{"compound": "Y3Sc4N7", "space_group": "R-3m", "method": "TASK", "calculated largest gap near E_F [eV]": 0.799, "calculated HOMO-LUMO energy gap ΔE_HL [eV]": 0.799}
{"compound": "cubic WO3", "system": "Au_{W}, sublattice concentration 1/8", "method": "PBEsol", "calculated largest gap near E_F [eV]": 0.210, "calculated HOMO-LUMO energy gap ΔE_HL [eV]": 0.000, "measured": "WO3 (P21/c): band gap = 2.6 eV (n-type)"}